{"compound": "Cd3Hg2ZnS6", "space_group": "P3m1", "method": "Stillinger-Weber (force field)", "remark": "without LO-TO splitting", "top zone-centre optical mode [cm⁻¹]": 441}
{"compound": "BaSr2Zn3O6", "space_group": "C2", "method": "r2SCAN+rVV10", "formation energy from the elements [eV/atom]": -2.33}
{"compound": "YNiAu4", "space_group": "F-43m", "method": "hybrid DFT (HSE06)", "remark": "without LO-TO splitting", "top zone-centre optical mode [cm⁻¹]": 242}
{"compound": "ZrTiV3Fe", "space_group": "R3m", "method": "HSE03", "calculated band-gap energy [eV]": 0.00}
{"compound": "Ga2ScAlO6", "space_group": "C2/m", "method": "SevenNet-0+D3(BJ) (machine-learned potential)", "remark": "without LO-TO splitting", "top zone-centre optical mode [cm⁻¹]": 720}
{"compound": "SrMgZnF6", "space_group": "P312", "system": "+1% biaxial strain in the (0001) plane", "method": "DSH", "calculated direct gap E_g,dir [eV]": 11.90}
{"compound": "SeS", "space_group": "P1", "system": "at 3 GPa", "method": "HSE06+D3", "conduction-band effective mass [m_e]": 0.71}
{"compound": "C10H6Al2F4N4", "space_group": "C2/m", "method": "HSE06+BSE", "E_b (lowest direct exciton) [eV]": 1.595, "energy of the first bright exciton [eV]": 3.441, "refractive index at 589 nm including excitonic effects": 1.733}